Task: estimate the r²SCAN + Kubo-Greenwood on PBEsol geometries result for antisite disorder in Al3Nb [I4/mmm] (D022 structure, long-range order parameter 0.00, where 1 is ordered and 0 random, atoms at rest, averaged over directions) (remark: not checked against measurements; a cell changed shape, which a film might not allow).
Answer: residual resistivity ρ0 132 μΩ-cm

Q: What does r²SCAN + Kubo-Greenwood on PBEsol geometries give for randomly distributed substitutional Al on Ta sites in hexagonal TaN [P-6m2, hexagonal] (concentration 12% on the tantalum sublattice, 5.9 per 100 sites overall, frozen ions, orientationally averaged) (remark: not checked against measurements; unreliable and perhaps mostly an artifact, as the method gives even the perfect crystal a sizable resistivity; the host has few or slow carriers, so it may be off severalfold)?
A: The residual resistivity ρ0 is 440 μΩ-cm and the residual electrical resistivity normalized by defect concentration is 75 μΩ cm per % of sites.

Task: estimate the r²SCAN + Kubo-Greenwood on PBEsol geometries result for randomly distributed N interstitials in tetragonal MoSi2 [I4/mmm, tetragonal] (mean over directions with stationary atoms, 3.2 defects for every 100 sites of the host lattice) (remark: not checked against measurements; over 15% unsure, as the sampled cells differ; the extrapolation to zero broadening is over 20% unsure; the cells have too few levels near the Fermi level for a sure extrapolation; the host has few or slow carriers, so it may be off severalfold).
Answer: residual resistivity ρ0 156 μΩ-cm and residual electrical resistivity normalized by defect concentration 49 μΩ cm per % of sites

Q: What does LDA + Kubo-Greenwood on PBEsol geometries give for randomly distributed Si vacancies in tetragonal Ta2Si [I4/mcm, tetragonal] (concentration 19% on the silicon sublattice, 6.2 per 100 sites overall, frozen ions, orientationally averaged) (remark: not checked against measurements; may be somewhat high, as the method gives the perfect crystal a resistivity too; spin-orbit coupling, which is left out, would probably raise it)?
A: The residual resistivity ρ0 is 99.1 μΩ-cm and the residual electrical resistivity normalized by defect concentration is 16 μΩ cm per % of sites.

Q: What does LDA + Kubo-Greenwood on PBEsol geometries give for randomly distributed B interstitials in cubic Mo [Im-3m, cubic] (mean over directions with stationary atoms, 6.0 defects for every 100 sites of the host lattice) (remark: not checked against measurements)?
A: The residual resistivity ρ0 is 30.5 μΩ-cm and the residual electrical resistivity normalized by defect concentration is 5.1 μΩ cm per % of sites.

Q: What does LDA + Kubo-Greenwood on PBEsol geometries give for randomly distributed substitutional C on N sites in cubic HfN [Fm-3m, cubic] (concentration 12% on the nitrogen sublattice, 5.8 per 100 sites overall, frozen ions, orientationally averaged) (remark: not checked against measurements)?
A: The residual resistivity ρ0 is 3.3 μΩ-cm and the residual electrical resistivity normalized by defect concentration is 0.57 μΩ cm per % of sites.

Task: estimate the r²SCAN + Kubo-Greenwood on PBEsol geometries result for atomic site-swapping disorder in cubic AuAl2 [Fm-3m, cubic] (LRO parameter 0.74, ordered = 1, random = 0, no phonons, orientation-averaged) (remark: not checked against measurements; spin-orbit coupling, which is left out, would probably raise it).
Answer: residual resistivity ρ0 29.4 μΩ-cm

Task: estimate the PBEsol + Kubo-Greenwood result for randomly placed interstitial C atoms in NiSi [Pnma] (6.2 per 100 lattice sites, begun on the site that a DFT search chose, atoms at rest, averaged over directions) (remark: not checked against measurements; the interstitials may not be on their most stable site; another site could change it twofold or more; a cell changed shape, which a film might not allow; not fully relaxed).
Answer: residual resistivity ρ0 142 μΩ-cm and residual electrical resistivity normalized by defect concentration 23 μΩ cm per % of sites

Task: estimate the PBEsol + Kubo-Greenwood result for randomly distributed substitutional Os on Si sites in cubic OsSi [Pm-3m, cubic] (concentration 12% on the silicon sublattice, 6.1 per 100 sites overall, frozen ions, orientationally averaged) (remark: not checked against measurements; run without spin, though such a defect may be magnetic; spin-orbit coupling, which is left out, would probably raise it).
Answer: residual resistivity ρ0 154 μΩ-cm and residual electrical resistivity normalized by defect concentration 25 μΩ cm per % of sites

Task: estimate the PBEsol + Kubo-Greenwood result for randomly placed Si vacancies in CoSi2 [Fm-3m] (5.8 per 100 lattice sites, or 9% of the Si sites, atoms at rest, averaged over directions) (remark: not checked against measurements).
Answer: residual resistivity ρ0 111 μΩ-cm and residual electrical resistivity normalized by defect concentration 19 μΩ cm per % of sites

Task: estimate the PBEsol + Kubo-Greenwood result for Mo30Si45N25 in amorphous form (generated by the melt-quench method, ionic motion neglected) (remark: the same calculation in r2SCAN missed its lab check on glasses; the true value may be far higher, owing to localization; such Si-rich glasses come out far too low; a learned potential made the glass).
Answer: residual resistivity 436 μΩ-cm

Task: estimate the LDA + Kubo-Greenwood on PBEsol geometries result for randomly placed Y vacancies in YSi [Cmcm] (6.2 per 100 lattice sites, or 12% of the Y sites, atoms at rest, averaged over directions) (remark: not checked against measurements).
Answer: residual resistivity ρ0 160 μΩ-cm and residual electrical resistivity normalized by defect concentration 26 μΩ cm per % of sites

Task: estimate the LDA + Kubo-Greenwood on PBEsol geometries result for randomly distributed Ta vacancies in trigonal Ta2N [P-3m1, trigonal] (concentration 9% on the tantalum sublattice, 6.1 per 100 sites overall, frozen ions, orientationally averaged) (remark: not checked against measurements).
Answer: residual resistivity ρ0 124 μΩ-cm and residual electrical resistivity normalized by defect concentration 20 μΩ cm per % of sites

Q: What does r²SCAN + Kubo-Greenwood on PBEsol geometries give for randomly placed interstitial H atoms in NiAl [Pm-3m] (6.1 per 100 lattice sites, atoms at rest, averaged over directions) (remark: not checked against measurements)?
A: The residual resistivity ρ0 is 8.2 μΩ-cm and the residual electrical resistivity normalized by defect concentration is 1.3 μΩ cm per % of sites.

Q: What does r²SCAN + Kubo-Greenwood on PBEsol geometries give for Ru35Al65 in amorphous form (generated by the melt-quench method, ionic motion neglected) (remark: this method missed its lab check on glasses; the true value may be far higher, owing to localization; one sample is partly crystalline; a learned potential made the glass)?
A: The residual resistivity is 349 μΩ-cm.

Q: What does r²SCAN + Kubo-Greenwood on PBEsol geometries give for randomly placed Zr vacancies in Al3Zr [I4/mmm] (D023 structure, 5.8 per 100 lattice sites, or 23% of the Zr sites, atoms at rest, averaged over directions) (remark: not checked against measurements)?
A: The residual resistivity ρ0 is 145 μΩ-cm and the residual electrical resistivity normalized by defect concentration is 25 μΩ cm per % of sites.